{"formula": "HfSSe", "sg": "P21/m", "case": "sheet, 1 layer", "xc": "rev-vdW-DF2", "electron affinity χ [eV]": 5.21}
{"formula": "Pb5CdS6", "sg": "P-3m1", "case": "(10-10) facet, d_slab = 3.6 Å", "xc": "MS-PBEl", "electron affinity χ [eV]": 3.41}
{"formula": "CdPo", "sg": "F-43m", "case": "(110) surface, 7.1 Å film", "xc": "TASK", "electron affinity χ [eV]": 3.24}
{"formula": "RaS2", "sg": "C2/c", "case": "(0 1 0) facet, d_slab = 7.2 Å", "xc": "DFT (r2SCAN)", "electron affinity χ [eV]": 1.61}